Simulation summary

## P4Se3S3 (space group P21)
rev-vdW-DF2 results
remark: doubtful: it relaxed to a cell whose proportions differ from the given one's by over 8%
mean atomic volume: 23 Å³/atom

## Pt4Sn3GeSe4 (space group #1)
HSE06 hybrid DFT results
mean atomic volume: 20 Å³/atom

## La2RuPd (space group #225)
r2SCAN meta-GGA results
mean atomic volume: 23 Å³/atom

## Li3CuAgO4 (space group Cm)
MACE-MPA-0 (machine-learned potential) results
mean atomic volume: 11 Å³/atom

## Ti3Co2Cu (space group #164)
SevenNet-l3i5 (machine-learned potential) results
mean atomic volume: 13 Å³/atom

## Nb2WGe6 (space group #21)
r2SCAN meta-GGA results
mean atomic volume: 16 Å³/atom

## YbPdPb (space group #189)
PET-OMat-S (machine-learned potential) results
mean atomic volume: 22 Å³/atom

## Ce4CuPt3In2 (space group #38)
r2SCAN meta-GGA results
mean atomic volume: 23 Å³/atom

## Cd2TaNbO7 (space group #8)
r2SCAN meta-GGA results
mean atomic volume: 16 Å³/atom

## CuInSTe (space group #9)
PET-MAD-S 1.6 (machine-learned potential) results
mean atomic volume: 25 Å³/atom

## Pd6InSb (space group #139)
MS-PBEl results
mean atomic volume: 16 Å³/atom

## In3As2P (space group #36)
SOGGA results
mean atomic volume: 27 Å³/atom